Computed values

formula, system, theory, remark, EF − EV [eV], blue shift of the absorption edge [eV], optical effective mass of electrons m*_opt [m_e], unscreened Drude plasma energy [eV]
GaN (P63mc) at a doping level of 1.2×10²¹ cm⁻³ (2.78% substitution of Ga by Zr), "periodic array of neutral dopants, at the undoped r2SCAN lattice, no spin-orbit coupling", TASK on r²SCAN geometries, the same calculation in HSE06 missed its lab check, 4.318, 1.523, 0.470, 1.89
Zn2SnO4 (P4122) with Cl/(Cl+O) = 1.56% (7.7×10²⁰ cm⁻³), "periodic array of neutral dopants, site beside 3 Zn and 1 Sn, at the undoped r2SCAN lattice, no spin-orbit coupling", LAK on r²SCAN geometries, the same calculation in HSE06 missed its lab check, 3.231, 0.960, 0.403, 1.63